{"formula": "slab model of the tetragonal HfO2 (112) surface (P42/nmc, free-standing, 8 cation layers)", "case": "indexed on a 3.6 × 3.6 × 5.2 Å cell, 1×2 cell, bare", "xc": "r2SCAN+rVV10", "remark": "the same calculation in HSE06 missed its lab check; it may have no barrier to the lower form; only metastable; the k-mesh can miss a band edge", "ionisation potential from the bulk valence band maximum averaged over the two faces [eV]": 7.19}
{"formula": "free-standing (111) slab of monoclinic (P21/c) Hf0.5Zr0.5O2 with 5 cation layers", "case": "Hf and Zr in alternate planes, with 1 × (O added as a peroxide) on each face per 49 Å² cell", "xc": "r2SCAN+rVV10", "remark": "not checked against measurements; the k-mesh can miss a band edge", "ionisation energy on the higher-vacuum-level side [eV]": 6.64, "ionization potential (IP) at the face with the lower vacuum level [eV]": 6.56, "electron affinity (E_vac − E_C), higher-E_vac face [eV]": 3.16, "electron affinity E_ea of the termination with the lower vacuum energy [eV]": 3.07, "calculated band gap (counting any surface states) [eV]": 3.49}
{"formula": "freestanding (100)-oriented ZrO2 thin film 6 cation layers thick, cut from the ferroelectric orthorhombic Pca2_1 phase", "case": "polar axis c, with 2 × (O added as a peroxide) on each face per 26 Å² cell", "xc": "HSE06 on r2SCAN+rVV10 geometries", "remark": "not checked against measurements; the k-mesh can miss a band edge", "average ionization potential of the two surfaces [eV]": 8.84, "electron affinity E_vac − E_C (avg. of both sides) [eV]": 4.30, "calculated band gap (counting any surface states) [eV]": 4.54}
{"formula": "freestanding (110)-oriented rutile TiO2 (P42/mnm) film 6 cation layers thick", "case": "bare", "xc": "r2SCAN+rVV10", "remark": "the same calculation in HSE06 missed its lab check; the k-mesh can miss a band edge", "ionisation potential from the bulk valence band maximum averaged over the two faces [eV]": 7.46}